DFT results

compound	space group	case	method	result
cubic Mg6Ni16Si7	Fm-3m	-	r2SCAN meta-GGA	real permittivity ε′ at 633 nm -9.5; imaginary dielectric function ε_2(633 nm) 16
orthorhombic HfNiRhAu	Pmmm	-	r2SCAN meta-GGA	unscreened Drude plasma energy 2.49 eV; smallest principal value of unscreened ħω_p 2.31 eV; lowest volume plasmon energy E_p 13.47 eV; opaque-surface solar absorptance α_sol 43 %; visible light transmittance of a 10 nm film 11 %; hyperbolic bandwidth 0.00 eV
SrRhPdSb2	P4/nmm	121Sb Mössbauer spectrum	r2SCAN meta-GGA	site-averaged isomer shift δ_IS (rel. to InSb) 0.54 mm/s
α-tellurium monoiodide	-	-	r2SCAN+rVV10 shifted to the HSE06 gap	refractive index at 589 nm in a direction 34° from the a axis 4.18; 589 nm refractive index for polarization 47° off the c-axis 4.31; 589 nm refractive index for polarization 44° off the c-axis 4.65
rhombohedral GdYO2	R-3m	-	r2SCAN meta-GGA	perceptual lightness L* 71; CIELAB a* (+ red, − green) 4; colour coordinate b* 6; C* value in CIELAB color space 7
SrCo(PO4)2	C2/m	-	r2SCAN+U shifted to the HSE06 gap	computed optical absorption onset relative to E_g 0.28 eV; direct absorption edge (α = 10 μm⁻¹) 2.44 eV; direct absorption coefficient at 589 nm 0.00 per μm; maximum theoretical PV efficiency for a 0.5-micrometer-thick absorber (direct absorption only) 13.9 %
TiNb3N4	Pm-3m	-	r2SCAN meta-GGA	average partial charge on titanium by Bader partitioning 1.73 e; average partial charge on niobium by Bader partitioning 1.89 e; average partial charge on nitrogen by Bader partitioning -1.85 e
monoclinic CaCr3O(PO4)3	P21/m	-	r2SCAN+U	shear modulus 60.1 GPa; elastic modulus (E) 153 GPa; Poisson's ratio 0.27; density 3.53 g/cm³; B 107 GPa; universal anisotropy index (5G_V/G_R + K_V/K_R − 6) 0.89